[HSE06] Zn3Pd (#139), neutral vacant Zn site (Va_Zn) (site 1 of 2), 36-site supercell, μ_Zn at the Zn-rich limit (remark: doubtful: it includes the strain energy of another functional's geometry): defect formation energy = 1.0 eV
[r²SCAN-L] SnGeSiO6 (#149) (remark: doubtful): hole mass (harmonic mean over directions) = 3.082 m_e
[PBEsol] ScZrPd4Ga2 (P-6m2), neutral Zr vacancy, 32-atom cell, from the pure elements: defect formation energy = 3.5 eV
[rev-vdW-DF2] Sc4S5Se (C2/m), (010) surface, 7.4 Å film: ionization potential = 6.3 eV